Simulation summary

formula	symmetry	theory	cell efficiency under the lamp [%]	fill factor under the lamp [%]	short-circuit current per watt under the lamp [mA/W]	open-circuit voltage under the lamp [V]
orthorhombic Hg2BeTe3	Cmc21	a photovoltaic cell's simulation (drift-diffusion, with HSE06's gap and AMSET on r2SCAN's bands)	3.5	49	384	0.19